Calculated properties

Calculations on Pb2Sn4TeSSe4 (space group Cmmm) with PET-MAD-S 1.6 (machine-learned potential) yield a volume of 28.7 A^3/atom.
Calculations on the v_Ge (q = 0) defect (next to 1 Ge and 4 Ru) in La2Ru3RhGe4 (space group P-4m2) (30-atom simulation cell, with respect to the elemental phases) with PET-OMat-S (machine-learned potential) yield a formation enthalpy of 3.64 eV.
With HISS, we obtain for a (110) slab of CdZnS2 (~10 Å thick ({21-30} of the parent hexagonal lattice), outermost S replaced by O) a calculated band gap of 3.53 eV.
Calculations on a (100)-oriented YCo2P2 surface (space group P4/nmm) (film thickness 5.8 Å) with GGA-PBEsol yield a DOS within ~0.2 eV of EF of 0.954 states/eV per atom, a maximum spin magnetic moment on a single atom of 0.000 μB and a spin polarisation near the Fermi level of -7.56 %.
Calculations on Ti5WGe2Si2 (space group Cmmm) with PET-OMat-S (machine-learned potential) yield a lowest ω_opt(Γ) (< 0 if imaginary) of -66.87 1/cm.
Calculations on Cu2CdSnSeTe3 (space group Cm) with MACE-MPA-0 (machine-learned potential) yield a Hill-averaged shear modulus GH of 15.54 GPa, an aggregate Young's modulus Y (VRH) of 41.59 GPa and a Hill-averaged Poisson ratio of 0.338.
Calculations on a (110)-oriented elpasolite Rb2NaCrF6 surface (film thickness 11.9 Å) with r2SCAN+rVV10 yield a magnetic moment of 0.30 μB per atom.
With PET-OMat-S (machine-learned potential), we obtain for AuBiTe (space group P213) a volume of 28.7 A^3/atom.
Calculations on a nanosheet of ZrPt4S5Se5 (space group Cm) (1L) with r2SCAN+D3(BJ) yield an average electron effective mass of 0.58 m0.
With GGA-PBEsol, we obtain for the v_Fe (q = 0) defect (next to 3 Fe, 1 Mn and 8 Ni) in MnFe3Ni4 (space group P2/m) (32-atom simulation cell) (remark: doubtful) a mean radial shift ⟨Δr⟩ of the defect's first neighbours (negative if inward) of -0.033 Å and a maximum host-atom displacement of 0.137 Å.
Calculations on Sn substituting for In in InGaAl2O6 (space group R-3) (1 in 4) with r²SCAN yield a calculated largest eigenvalue gap in the neighborhood of the Fermi level of 3.441 eV and a calculated ε(lowest unoccupied) − ε(highest occupied) of 0.000 eV.
Calculations on a (100)-oriented LaRuNiGa2 surface (space group P4/nmm) (film thickness 4.3 Å) with GGA-PBEsol yield an E_vac − EF of 3.15 eV.